When Ta3V3Si2Ge [P-6, No. 174] is calculated with SevenNet-l3i5 (machine-learned potential), the transverse speed of sound in a polycrystal is 2.656 km/s and the elastic Debye temperature is 360.4 K.
When the neutral point defect V_Pt in CaPdPtGe2 [I-4m2, No. 119] (25-atom cell) is calculated with WC, the density of states within about 0.4 eV of the Fermi level is 0.493 states/eV per atom.
When the point defect Sb_Si in Zr3GeSi [C2/m, No. 12] (1 in 6) is calculated with r2SCAN+SOC (remark: doubtful: it includes the strain energy of another functional's geometry), the substitution energy is 0.59 eV.
We ran AM05 on the neutral point defect V_Ge in YbMn2Ge2 [I4/mmm, No. 139] (25-atom cell) (remark: 4f moments left out) and found that its density of states within about 0.4 eV of the Fermi level is 0.695 states/eV per atom, its spin polarisation near the Fermi level is -22.23 %, its net spin moment of the cell is 22.13 μB and its largest spin moment on one atom is 2.586 μB.
When the neutral point defect Hf_Ti (next to 4 C and 2 N) in HfTi3C2N2 [P4/mmm, No. 123] (32-atom cell, from the pure elements) is calculated with PET-OMat-S (machine-learned potential), the formation energy is -0.09 eV.
When BaRh2Sb(11-20) [R-3m, No. 166] (9.0 Å film) is calculated with HSE06 (remark: doubtful), the theoretical smallest direct gap is 0.543 eV.
We ran r²SCAN on KAuCl4(001) [P2_1/c, No. 14] (12.0 Å film) and found that its ionization potential is 6.82 eV.
We ran r²SCAN on ZrVI6 [P-31m, No. 162] (remark: not the ground state) and found that its largest spin moment on one atom is 2.647 μB.
When LaUAs2 [P4/mmm] is calculated with HSE06, the magnetic moment is 0.71 μB/atom.
We ran r²SCAN on AgInTe2 [Pna21] and found that its lattice constant a is 7.896 Å, its lattice constant b is 9.180 Å and its lattice constant c is 7.532 Å.
When AgTaN2 [I-42d, No. 122] is calculated with PBEsol, the hole mass (harmonic mean over directions) is 0.871 m_e, the shear modulus (Hill average) is 18.30 GPa, the Young's modulus (Hill average) is 52.48 GPa, the elastic constant C11 is 159.9 GPa, the elastic constant C12 is 109.8 GPa and the elastic constant C13 is 116.7 GPa.
We ran PET-OMat-S (machine-learned potential) on Ti4IrCo [P4/mmm, No. 123] and found that its formation energy is -0.50 eV/atom.